Calculated properties

Formula; System; Method; Remark; Result
amorphous In-Ga oxide (In:Ga = 1:5); "O atom (bonded to 3 Ga; 1.62 Å from the defect) at an O vacancy holding two H (charge +2; as one H on metal and a hydroxyl; the missing O was bonded to 1 In and 2 Ga; nearest metals Ga at 1.8 Å, Ga at 1.9 Å, In at 2.5 Å, Ga at 3.2 Å and Ga at 3.6 Å)"; HSE06 on r2SCAN geometries; "such values missed their lab check; a learned potential made the glass"; NQCC C_Q for ¹⁷O 2.73 MHz
amorphous In-Zn oxide (In:Zn = 2:1); O atom (bonded to 3 In and 1 Zn at 2.04 to 2.30 Å), defect-free, quenched sample 4; r2SCAN with semicore states; "such values missed their lab check; a learned potential made the glass"; NQCC C_Q for ¹⁷O 3.08 MHz
amorphous indium-gallium oxide (1:2 In:Ga); "O atom (bonded to 2 In and 2 Ga; 2.79 Å from the defect) at interstitial H (charge +1; as a hydroxyl; nearest metals Ga at 2.3 Å, Ga at 2.5 Å, Ga at 2.6 Å, In at 2.8 Å and In at 2.9 Å)"; HSE06 on r2SCAN geometries; "such values missed their lab check; a learned potential made the glass"; NQCC C_Q for ¹⁷O -3.14 MHz
amorphous In-Ga-Zn-O (In:Ga:Zn = 1:4:1); "O atom (bonded to 2 Ga and 1 Zn; 2.42 Å from the defect) at an O vacancy (charge +2; the missing O was bonded to 2 Ga and 1 Zn; nearest metals Ga at 2.1 Å, Ga at 2.4 Å, Ga at 2.8 Å, Ga at 3.0 Å and Zn at 3.2 Å)"; HSE06 on r2SCAN geometries; "such values missed their lab check; a learned potential made the glass"; NQCC C_Q for ¹⁷O 5.26 MHz
amorphous In-Zn oxide (In:Zn = 1:1); "O atom (bonded to 2 In and 1 Zn; 1.64 Å from the defect) at an O vacancy holding two H (charge +2; as one H on metal and a hydroxyl; the missing O was bonded to 3 In; nearest metals In at 1.9 Å, In at 2.3 Å, In at 2.7 Å, Zn at 3.3 Å and Zn at 3.4 Å)"; DFT (r2SCAN); "such values missed their lab check; a learned potential made the glass; includes a lasting rearrangement of the glass"; "NQCC C_Q for ¹⁷O 2.52 MHz; asymmetry ηQ of the quadrupole coupling tensor 0.24"
amorphous In-Ga-Zn-O (In:Ga:Zn = 2:3:1); "O atom (bonded to 2 In, 1 Ga and 1 Zn; 2.64 Å from the defect) at interstitial H (charge -1; as H on metal; nearest metals Ga at 1.6 Å, Ga at 2.3 Å, Ga at 2.5 Å, Ga at 2.7 Å and Ga at 3.0 Å)"; DFT (r2SCAN); "such values missed their lab check; a learned potential made the glass; usually not the lowest form at this charge"; "NQCC C_Q for ¹⁷O 3.43 MHz; asymmetry ηQ of the quadrupole coupling tensor 0.55"
amorphous In-Ga-Zn-O (In:Ga:Zn = 3:1:1); "O atom (bonded to 2 In and 1 Ga; 3.93 Å from the defect) at interstitial H (charge -1; as a hydroxyl; nearest metals Zn at 2.3 Å, In at 2.5 Å, Zn at 2.5 Å, In at 2.7 Å and In at 3.0 Å)"; DFT (r2SCAN); "such values missed their lab check; a learned potential made the glass; metals trap two of the electrons, and in HSE06 such forms are almost never as stable as charge +1"; "NQCC C_Q for ¹⁷O -3.85 MHz; asymmetry ηQ of the quadrupole coupling tensor 0.77"
amorphous indium-zinc oxide (1:5 In:Zn); "O atom (bonded to 1 In and 3 Zn; 3.58 Å from the defect) at two interstitial H from a split H2 (charge 0; as one H on metal and a hydroxyl; the metals nearest to either H are Zn at 1.7 Å, Zn at 1.7 Å, Zn at 2.3 Å, Zn at 2.4 Å and Zn at 2.6 Å)"; DFT (r2SCAN); "such values missed their lab check; a learned potential made the glass"; "NQCC C_Q for ¹⁷O -2.54 MHz; asymmetry ηQ of the quadrupole coupling tensor 0.33"
non-crystalline InGaZnO4 formed by cooling at 3 kelvin per picosecond; "O atom (bonded to 1 In, 1 Ga and 1 Zn; 3.04 Å from the defect) at an O vacancy holding two H (charge 0; as two H on metals; the missing O was bonded to 2 In and 2 Zn; nearest metals In at 2.0 Å, Zn at 2.0 Å, Zn at 2.2 Å, In at 2.7 Å and Ga at 3.3 Å)"; LAK on r2SCAN geometries; "such values missed their lab check; a learned potential made the glass"; NQCC C_Q for ¹⁷O 4.41 MHz
amorphous In-Ga-Zn-O (In:Ga:Zn = 2:1:3); "O atom (neighbours Zn at 1.93 Å (which has 4 O), Zn at 2.01 Å (3 O), Zn at 2.07 Å (4 O), In at 2.21 Å (6 O); 3.2 Å from the defect) at interstitial H (charge -1; as H on metal; nearest metals Zn at 1.7 Å, Zn at 1.9 Å, Zn at 2.5 Å, Zn at 2.8 Å and Zn at 3.1 Å)"; DFT (r2SCAN); "such values missed their lab check; a learned potential made the glass; usually not the lowest form at this charge; includes a lasting rearrangement of the glass"; "NQCC C_Q for ¹⁷O 2.52 MHz; asymmetry ηQ of the quadrupole coupling tensor 0.60"
amorphous In-Ga-Zn oxide (In:Ga:Zn = 3:2:1); "O atom (bonded to 1 In and 2 Ga; 2.94 Å from the defect) at an O vacancy (charge +2; the missing O was bonded to 4 In; nearest metals In at 2.4 Å, In at 2.4 Å, In at 2.6 Å, In at 2.7 Å and Ga at 3.3 Å)"; DFT (r2SCAN); "such values missed their lab check; a learned potential made the glass; includes a lasting rearrangement of the glass"; "NQCC C_Q for ¹⁷O 5.68 MHz; asymmetry ηQ of the quadrupole coupling tensor 0.67"
amorphous Ga2O3; O atom (bonded to 3 Ga at 1.83 to 1.98 Å) (the higher in coupling of 2 such), melt-quench model no. 8, without defects; r2SCAN with semicore states; "such values missed their lab check; a learned potential made the glass"; NQCC C_Q for ¹⁷O 5.47 MHz